Relaxed structures from a DFT study of the gas-phase reaction Al(CH3CH(CH3)O)(CH3)2 + SiF(OSiH3)3 → Al(CH3CH(CH3)O)(CH3)F + Si(CH3)(OSiH3)3; second reactant: a molecular model of a fluoride, surface modeled: silica

They can include metastable forms and fragments. Learned potentials proposed many of the starting structures.

The products' complex (1 Al, 5 C, 1 F, 22 H, 4 O and 4 Si atoms, singlet), relaxed in ωB97X-D3(BJ):
37
pbc="F F F"
Al -0.822 0.767 -0.189
C 0.683 -2.577 -2.155
H 1.029 -3.304 -1.405
H -0.418 -2.587 -2.175
H 1.051 -2.898 -3.142
C -0.484 2.67 -0.289
H -1.374 3.257 -0.005
H -0.208 2.977 -1.31
H 0.336 2.97 0.386
C -3.1 0.076 2.275
H -3.715 0.123 3.187
H -3.381 0.927 1.631
H -3.336 -0.854 1.737
C -1.618 0.136 2.618
H -1.358 -0.734 3.248
C -1.222 1.417 3.342
H -1.758 1.504 4.3
H -1.467 2.298 2.726
H -0.141 1.426 3.544
O -0.856 0.006 1.422
F -1.939 0.102 -1.254
Si 1.292 -0.891 -1.749
O 2.9 -0.814 -1.639
Si 4.077 -0.543 -0.521
H 4.604 -1.832 -0.014
H 3.539 0.263 0.603
H 5.168 0.209 -1.189
O 0.638 -0.377 -0.291
Si 0.676 -1.225 1.255
H 1.866 -2.05 0.799
H -0.28 -2.329 1.531
H 1.282 -0.551 2.431
O 0.755 0.237 -2.781
Si -0.37 0.49 -3.96
H 0.357 0.712 -5.237
H -1.246 -0.698 -4.102
H -1.158 1.697 -3.628

The reactants' complex (1 Al, 5 C, 1 F, 22 H, 4 O and 4 Si atoms, singlet), relaxed in ωB97X-D3(BJ):
37
pbc="F F F"
Al -0.336 0.986 -0.357
C 0.141 1.942 1.28
H -0.73 2.47 1.707
H 0.518 1.263 2.065
H 0.913 2.71 1.106
C -0.52 1.882 -2.078
H -0.748 1.174 -2.893
H -1.324 2.638 -2.067
H 0.409 2.413 -2.352
C -3.374 0.435 1.19
H -2.823 0.22 2.117
H -3.195 1.489 0.916
H -4.451 0.314 1.383
C -2.922 -0.491 0.069
H -3.114 -1.537 0.369
C -3.62 -0.212 -1.256
H -3.243 -0.886 -2.039
H -4.707 -0.358 -1.161
H -3.436 0.826 -1.577
O -1.51 -0.373 -0.097
F 2.685 -1.413 -2.021
Si 2.365 -0.679 -0.657
O 3.042 -1.449 0.573
Si 3.022 -2.869 1.42
H 1.787 -2.948 2.233
H 4.205 -2.834 2.313
H 3.121 -4.023 0.498
O 2.885 0.839 -0.74
Si 3.778 1.906 0.148
H 5.208 1.762 -0.215
H 3.306 3.27 -0.183
H 3.598 1.635 1.595
O 0.732 -0.567 -0.504
Si -0.392 -1.92 -0.226
H -0.819 -2.3 1.148
H -1.231 -2.432 -1.341
H 0.78 -2.882 -0.363
